Calculations on Ti_i diffusion in bulk 2H-WS2 (q = +1, unpaired electrons: 3) with RPA+ on r²SCAN's orbitals (remark: this method missed its lab check) yield a hopping barrier within the (0 0 1) plane of 0.96 eV.
With r²SCAN on a learned potential's paths, we obtain for Al migration by the vacancy mechanism in CaAuAl (space group Pnma) (path: the easiest) a migration barrier of 1.68 eV.
With RPA+ on HSE06's orbitals, we obtain for Si migration by the interstitial mechanism in MoS2 (bulk 2H, charge +2) (remark: The program warned of gap_may_close; this method missed its lab check) a hopping barrier within the (0 0 1) plane of 1.25 eV.
With r²SCAN, we obtain for F_i diffusion in hexagonal BN (q = -1) a barrier to migration along the (0 0 1) plane of 0.49 eV.
With CCSD(T) embedded in RPA+, we obtain for Co migration by the interstitial mechanism in Y3Al5O12 (garnet, charge 0, unpaired electrons: 1) (remark: The program warned of embedding_open_shell_cut; this method missed its lab check) a migration barrier in all three dimensions of 0.29 eV.
With r²SCAN, we obtain for Ta_i diffusion in diamond-cubic Si (q = +1, unpaired electrons: 2) an energy barrier for three-dimensional migration of 2.34 eV.
With r²SCAN, we obtain for Mn_i diffusion in monoclinic HfO2 (q = +2, unpaired electrons: 3) (remark: If the spin changes on the way, to 5 unpaired electrons, the barrier in r2SCAN could be as low as 2.97 eV; If the spin changes on the way, to 5 unpaired electrons, the barrier in HSE06 could be as low as 2.69 eV) a migration energy along [1 0 1] of 3.37 eV and an upper-bound migration barrier for 3D percolation of 3.64 eV.
With r²SCAN, we obtain for oxygen vacancy (V_O) diffusion in bixbyite Y2O3 (q = +2) (remark: not checked against measurements) a migration energy for a single jump over the shortest distance (2.92 Å) of 0.97 eV.
With HSE, we obtain for Sb_i diffusion in zinc blende GaP (q = -1) an energy barrier for three-dimensional migration of 1.88 eV.
With r²SCAN, we obtain for Mo_i diffusion in rutile TiO2 (q = +6) (remark: r2SCAN's barrier changed by +0.97 eV from the smaller supercell to the larger, so it may not be converged in the cell's size) a migration energy along [1 -1 0] of 1.18 eV and an upper-bound migration barrier for 3D percolation of 1.38 eV.
With RPA+ on r²SCAN's orbitals, we obtain for Mo_i diffusion in wurtzite ZnO (q = +4, unpaired electrons: 2) (remark: In r2SCAN a form with the displaced host atom further from the guest, or the host further rearranged, lies up to 0.8 eV below the lowest compact form; this method missed its lab check) a hopping barrier within the (0 0 1) plane of 1.18 eV.
Calculations on Ni_i diffusion in hexagonal La2O3 (q = 0) with RPA+ on HSE06's orbitals (remark: this method missed its lab check) yield a hopping barrier within the (0 0 1) plane of 0.62 eV.
Calculations on Fe_i diffusion in zircon-type ZrSiO4 (q = 0, unpaired electrons: 2) with r²SCAN (remark: this method missed its lab check) yield a migration energy along the [0 0 1] direction of 0.40 eV.
With HSE06 on a learned potential's paths, we obtain for barium vacancy (V_Ba) diffusion in Ba2CuO3 (space group Immm) (ion charge: 2, path: the easiest) a migration barrier of 1.38 eV.
With r²SCAN on a learned potential's paths, we obtain for fluorine vacancy (V_F) diffusion in LaF3 (space group P-3c1) (ion charge: -1, path: the easiest) a migration barrier of 0.11 eV.
With HSE, we obtain for La_i diffusion in zinc blende InP (q = +3) a migration barrier in all three dimensions of 0.98 eV.